BaSrRu₂O₆ in Fm3̄m, biaxially strained by -1.5% in the (111) plane, cell otherwise fixed by SevenNet-0 (machine-learned potential) → strain-induced change in total energy 6.226 meV per atom, average in-plane stress (σxx + σyy)/2 (tensile > 0) -5.292 GPa
Bi2Te3 in R-3m, -1% biaxial strain in the (0001) plane by PBE+D3(BJ) → strain-induced change in total energy 1.489 meV per atom, average in-plane stress (σxx + σyy)/2 (tensile > 0) -0.659 GPa